Calculated properties

## rutile VO2 (space group P42/mnm), (100) surface, 4.6 Å film
PBE results
density of states within about 0.2 eV of the Fermi level: 0.414 states/eV per atom
spin polarisation near the Fermi level: 99.54 %
largest spin moment on one atom: 1.039 μB

## Zr4CN (space group Cmmm)
WC results
density of states within about 0.2 eV of the Fermi level: 0.631 states/eV per atom

## tantalum monocarbide (TaC), (110) film, thickness ≈ 9 Å, Nb substituted for the outermost Ta
PBEsol results
density of states within about 0.2 eV of the Fermi level: 0.363 states/eV per atom

## zirconium diphosphide (ZrP2) (space group Pnma), (010) slab, 7.0 Å slab
PBEsol results
density of states within about 0.2 eV of the Fermi level: 0.307 states/eV per atom

## La3Pb7 (space group Cmmm)
PBE+rVV10L results
density of states within about 0.2 eV of the Fermi level: 0.546 states/eV per atom

## niobium monoxide (NbO) (space group Pm-3m)
PBEsol results
density of states within about 0.2 eV of the Fermi level: 0.373 states/eV per atom

## MnCoS2 (space group P-3m1), (10-10) surface, 8.5 Å film
PBEsol results
density of states within about 0.2 eV of the Fermi level: 0.647 states/eV per atom
spin polarisation near the Fermi level: 20.94 %
largest spin moment on one atom: 2.596 μB

## Ta2AsP (space group Imm2), (010) surface, 5.1 Å film
PBEsol results
density of states within about 0.2 eV of the Fermi level: 0.805 states/eV per atom

## Pt3Au (space group C2/c), (001) slab, 9.1 Å slab
PBE results
remark: doubtful
density of states within about 0.2 eV of the Fermi level: 1.270 states/eV per atom

## NiAl5 (space group P2/m)
LDA results
density of states within about 0.2 eV of the Fermi level: 0.376 states/eV per atom

## fcc copper, (110) slab, 7.5 Å slab
r2SCAN+rVV10 results
remark: doubtful
density of states within about 0.2 eV of the Fermi level: 0.315 states/eV per atom

## Cd (space group Fm-3m), (001) surface, 6.8 Å film
PBE+SOC results
remark: doubtful
density of states within about 0.2 eV of the Fermi level: 0.396 states/eV per atom